First-principles data

interstitial O in loosely packed, low-density amorphous InGaZnO4 (5.53 g/cm³), site whose relaxed q = 0 state is a peroxy group, bonds in Å: first O to Zn 2.09 and In 2.12, second O to Zn 2.14 and In 2.15
functional: DD-PBE0
remark: a learned potential made the glass; not checked against measurements, and a related check on crystals missed; one site in one model
transition level below conduction band (0/-2): 1.90 eV
transition level above valence band (0/-2): 1.74 eV